First-principles data

compound, space group, system, method, result
Al1 As1 Ga1 P1, "Pmm2, no. 25", -2% biaxial strain in the (001) plane, DFT (PBEsol), longest As bond length in the first coordination shell 2.424 Å; relative change in the (001) interplanar spacing 1.889 %
As4 Te5, "P21/m, no. 11", at 0.5 GPa, HSE06+D3, longest As bond length in the first coordination shell 2.633 Å; volume change -3.885 %
As3 Ga4 In1 P2, "Imm2, no. 44", -3% uniaxial strain along [010], hybrid DFT (HSE06), longest As bond length in the first coordination shell 2.584 Å; avg. transverse strain εT 0.682 %
BiAs7S12, Pm, +1.6% biaxial strain in the (010) plane, r²SCAN+D3(BJ), longest As bond length in the first coordination shell 2.666 Å; relative change in the (010) interplanar spacing -0.478 %